DFT results

- orthorhombic Sc2Ba2O5 in Pbam, #55, (0 1 0) slab: r2SCAN specific surface energy 0.78 J/m^2
- orthorhombic Ga3Hf2Sc in Imm2, #44, (0 0 1) slab: r2SCAN specific surface energy 1.30 J/m^2
- orthorhombic IrGeAs in Pmn2_1, #31, (1 1 0) slab: r2SCAN specific surface energy 1.28 J/m^2
- monoclinic Cr2MnK2S6 in Cm, #8, (0 1 0) slab: r2SCAN specific surface energy 0.63 J/m^2